DFT results

Ti-Ta-Al compound TiTaAl6 [P4/mmm], point defect Pb_Al (next to 8 Al and 4 Ta), 1 in every 24 substituted / r²SCAN / electronic density of states near the Fermi level (within about 0.4 eV): 0.280 states/eV per atom
Zr3CN2 [I4/mmm] / r²SCAN / electronic density of states near the Fermi level (within about 0.4 eV): 0.243 states/eV per atom
NiAs-type scandium monotelluride, point defect S_Te, doped with 25% sulfur and biaxially strained by +1% in the (0001) plane / r²SCAN / electronic density of states near the Fermi level (within about 0.4 eV): 0.683 states/eV per atom
Ti2ZrCN2 [I4/mmm], vanadium dopant on a Ti site, 1 in every 10 substituted / GGA-PBEsol / electronic density of states near the Fermi level (within about 0.4 eV): 0.376 states/eV per atom